When the neutral C vacancy in CaPt2B2C in #139 (30-site supercell, all Δμ = 0 relative to the elemental phases) is calculated with HSE06 (remark: doubtful: it includes the strain energy of another functional's geometry), the energy of formation is 0.79 eV.
We ran r2SCAN on a neutral N vacancy in Mg2La2Sb2N in I4/mmm (35-atom cell, from the pure elements) and found that its energy of formation is 2.50 eV.
We ran LDA on a neutral Si antisite on the Co site (next to 4 Co and 4 Si) in Co3Si in #225 (32-atom supercell, Co-rich conditions) (remark: doubtful: it includes the strain energy of another functional's geometry) and found that its energy of formation is 1.42 eV.
When a neutral Sb interstitial in SnSb11 in #156 (48-atom supercell, Sb-rich conditions) is calculated with r2SCAN, the energy of formation is 2.56 eV.
We ran PBEsol on a neutral Cu antisite on the Y site in Y2Ni3Cu in #194 (36-site supercell, all Δμ = 0 relative to the elemental phases) and found that its energy of formation is 0.55 eV.
When the neutral Pb vacancy (site 4 of 4) in Pb7HgTe8 in #47 (32-site supercell, all Δμ = 0 relative to the elemental phases) is calculated with PBEsol, the energy of formation is 1.89 eV.
We ran PET-MAD-S 1.6 (machine-learned potential) on a neutral W interstitial in ditungsten trinitride in #8 (30-atom supercell, W-rich conditions) and found that its energy of formation is 0.08 eV.
When the neutral N vacancy in La3N2S in #164 (24-site supercell, all Δμ = 0 relative to the elemental phases) is calculated with r2SCAN+SOC, the energy of formation is 3.82 eV.
We ran PBEsol on a neutral Al interstitial in BaAuAl6 in #123 (32-site supercell, all Δμ = 0 relative to the elemental phases) and found that its energy of formation is 1.10 eV.
When a neutral Sr vacancy in Sr4PbSe5 in I4/m (30-atom cell, from the pure elements) is calculated with PBEsol, the energy of formation is 6.42 eV.
We ran PBEsol on neutral Cu at an interstitial site in NaBaGaF6 in #149 (27-site supercell, all Δμ = 0 relative to the elemental phases) and found that its energy of formation is 3.13 eV.
When the neutral La vacancy (site 1 of 3) in La3InO3 in #12 (28-site supercell, all Δμ = 0 relative to the elemental phases) is calculated with BEEF-vdW (remark: doubtful: it includes the strain energy of another functional's geometry), the energy of formation is 2.82 eV.
When a neutral Ca interstitial in Ca6InO8 in #225 (30-site supercell, all Δμ = 0 relative to the elemental phases) is calculated with BEEF-vdW (remark: doubtful: it includes the strain energy of another functional's geometry), the energy of formation is -7.83 eV.
We ran PET-OMat-S (machine-learned potential) on a neutral Ni antisite on the Al site (next to 3 Ni) in NiAgAl3 in #160 (35-site supercell, all Δμ = 0 relative to the elemental phases) and found that its energy of formation is -0.18 eV.
We ran r2SCAN on a neutral Pd antisite on the Au site in Mg4Pd3Au in #166 (32-site supercell, all Δμ = 0 relative to the elemental phases) and found that its energy of formation is -0.23 eV.
We ran PET-OMat-S (machine-learned potential) on the neutral Hf vacancy (14-fold site) in Hf2Zr2O in #123 (40-site supercell, all Δμ = 0 relative to the elemental phases) and found that its energy of formation is 2.15 eV.
We ran PBEsol on the neutral Hf vacancy in HfTi6Sn4 in #166 (44-site supercell, all Δμ = 0 relative to the elemental phases) and found that its energy of formation is 2.46 eV.
When a neutral Se antisite on the S site (site 2 of 5) in a sheet of Hf2SnS5Se (27-site supercell, all Δμ = 0 relative to the elemental phases) is calculated with PET-MAD-S 1.6 (machine-learned potential), the energy of formation is 0.26 eV.
When a neutral Mg antisite on the Sn site in Sr2Mg6Sn3 in #157 (33-site supercell, all Δμ = 0 relative to the elemental phases) is calculated with PET-OMAD-S (machine-learned potential), the energy of formation is 1.66 eV.
We ran PBEsol on the neutral Sb vacancy (site 1 of 3) in Ca2Rh3CuSb4 in #115 (30-site supercell, all Δμ = 0 relative to the elemental phases) and found that its energy of formation is 1.91 eV.
When a neutral P antisite on the Zn site in BaZn3P3 in #223 (28-site supercell, all Δμ = 0 relative to the elemental phases) is calculated with vdW-DF (remark: doubtful: it includes the strain energy of another functional's geometry), the energy of formation is 0.50 eV.
We ran PET-MAD-S 1.6 (machine-learned potential) on a neutral Te antisite on the Ti site (9-fold site) in Ti3Te2 in #139 (45-atom supercell, Ti-rich conditions) (remark: doubtful: it includes the strain energy of another functional's geometry) and found that its energy of formation is 2.52 eV.
When the neutral La vacancy in ordered LaIr2Ge0.5Si1.5 in #115 (30-site supercell, all Δμ = 0 relative to the elemental phases) is calculated with r2SCAN, the energy of formation is 4.70 eV.
When the neutral I vacancy in K2TeBr4I2 in #12 (36-site supercell, all Δμ = 0 relative to the elemental phases) is calculated with HSE06 (remark: doubtful: it includes the strain energy of another functional's geometry), the energy of formation is 0.97 eV.